First-principles data

bare W(110) surface versus an amorphous Si3N4 surface with 4.3 NH2 per nm² and 4.3 NH per nm², initial uptake of Mo(CO)6 after the inhibitor bis(dimethylamino)dimethylsilane (100 Pa; a layer with a one-molecule gap in each cell wherever it stays), precursor partial pressure 10 Pa | transition-state theory on r2SCAN+rVV10 (no better than guessing on published processes) (remark: this method missed its lab check on sticking probabilities; first steps on ideal surfaces, not a film's selectivity; one patch of a glass that a learned potential made; the slab has a lower form; this approach missed its lab check on selectivity; uptake on W(110) may be too high) | base-10 logarithm of the uptake rate on W(110) relative to Si3N4 at 150 °C: 11.8 | base-10 logarithm of the uptake rate on W(110) relative to Si3N4 at 250 °C: 10.3 | base-10 logarithm of the uptake rate on W(110) relative to Si3N4 at 350 °C: 9.3